1. SrMgPt2Sn (I-4m2): HSE06 density of states N(E) averaged over approximately EF ± 0.2 eV 0.367 states/eV per atom
2. PtZn3 (Pmmn, no. 59): r2SCAN E_f -0.4 eV atom⁻¹
3. MgCN2 (R-3m, no. 166): HSE06 calculated Eg 5.1 eV
4. Sc5Ti3N8 (R-3m, no. 166), substitutional In impurity at the Sc site (In_{Sc}) (site 3 of 3), 1 in 10: PBEsol substitution energy 5.7 eV